Calculated properties

| Compound | Case | Method | Remark | Result |
|---|---|---|---|---|
| amorphous As2Se3 | one H2 molecule, at one cell's bottleneck, centred 2.31 Å from the nearest atom of the undisturbed glass, closest contact H to Se 2.45 Å, at the transition state | r²SCAN+rVV10 | a learned potential made the glass; a lower path may be missing | net molecular charge (Bader) -0.04 e; guest molecule bond length 0.749 angstrom; max. atomic displ. (host atoms) 0.45 angstrom; distortion energy of the glass matrix 0.19 eV |
| low-density non-crystalline SiO2 | one NO molecule, lowest-energy interstitial site of one cell, centre 3.11 Å from the nearest pristine host atom, shortest contact with the host N···O 2.94 Å, static configuration | r²SCAN+rVV10 | the glass is a bond-switching model; the search can miss sites where the gas takes an electron or reacts | net molecular charge (Bader) 0.00 e; fraction of the free-molecule spin retained on the molecule 0.99; guest molecule bond length 1.164 angstrom; max. atomic displ. (host atoms) 0.06 angstrom; distortion energy of the glass matrix 0.00 eV |
| amorphous GeS2 | one triplet O2 molecule, at one cell's lowest site, centred 2.77 Å from the nearest atom of the undisturbed glass, closest contact O to S 3.29 Å, at rest | r²SCAN+rVV10 | a learned potential made the glass; the search can miss sites where the gas takes an electron or reacts | net molecular charge (Bader) -0.05 e; fraction of the free-molecule spin retained on the molecule 0.98; guest molecule bond length 1.227 angstrom; max. atomic displ. (host atoms) 1.08 angstrom; distortion energy of the glass matrix 0.02 eV |
| amorphous phase of CaMgSi2O6 | one N2 molecule, lowest-energy interstitial site of one cell, centre 2.26 Å from the nearest pristine host atom, shortest contact with the host N···O 2.43 Å, static configuration | r²SCAN+rVV10 | a learned potential made the glass | net molecular charge (Bader) -0.07 e; guest molecule bond length 1.110 angstrom; max. atomic displ. (host atoms) 0.34 angstrom; distortion energy of the glass matrix 0.30 eV |